Calculated properties

crystal & space group & theory & result \\
\hline
CaIrSb2 & P4/nmm & r2SCAN & mean Bader charge (Ca) 1.39 e; mean Bader charge (Ir) -0.89 e; mean Bader charge (Sb) -0.25 e \\
KAuO & I4/mmm & r2SCAN & mean Bader basin volume (K) 19.9 Å³; mean Bader basin volume (Au) 29.5 Å³; mean Bader basin volume (O) 14.0 Å³ \\
Sr3Ag4Sb4 & Immm & r2SCAN+rVV10 & states at Fermi level with spin-orbit coupling 0.15 per eV per atom \\
MnTa2S6 & P-1 & r2SCAN+rVV10 & shear modulus 17.4 GPa; Young's modulus 44.7 GPa; Poisson ratio 0.28; density 5.31 g/cm³; hydrostatic bulk modulus 28.1 GPa; universal anisotropy index 6.9 \\